| Crystal | System | Method | Remark | Result |
|---|---|---|---|---|
| H-transfer step from adsorbed CH3CH2C(O)CHCHC to the Rh(211) surface, CH3CH2C(O)CHCHC* → CH3CHC(O)CHCHC* + H* | - | r2SCAN+rVV10//rev-vdW-DF2 | the same calculation in rev-vdW-DF2 missed its lab check; the slab's lower magnetic state isn't used | E_a from the adsorbed reactant 0.42 eV |
| H2O on the GaN(0001) surface with three F atoms per four top-layer Ga | intact molecule, surface coverage 0.95 nm^-2 | RPBE-D3//r2SCAN+rVV10 | not checked against measurements; the slab has an unscreened polarization field; a bond of the surface opens | E_ad (negative values indicate attraction to the surface) -1.57 eV |